With r²SCAN+rVV10 on rescaled PBEsol geometries, we obtain for adsorbed atomic Cl on the (100) surface of Cu (space group Fm-3m) (unreconstructed, with the step along [011], on the vicinal (9 -1 1) surface with terraces 11.4 Å wide, one Cl per 7.6 Å of step) (remark: not checked against measurements) an energetic preference for the best step site over the best terrace site (positive for accumulation at steps) of 0.11 eV, a step energy change Δβ per unit length (Cl moved from terrace to step) of -15 meV/Å, a base-10 logarithm of the occupation of the most favourable step site relative to the most favourable terrace site (dilute Boltzmann approximation, 25 °C) of 1.9, a base-10 logarithm of the occupation of the most favourable step site relative to the most favourable terrace site (dilute Boltzmann approximation, 200 °C) of 1.2 and a base-10 logarithm of the occupation of the most favourable step site relative to the most favourable terrace site (dilute Boltzmann approximation, 400 °C) of 0.8.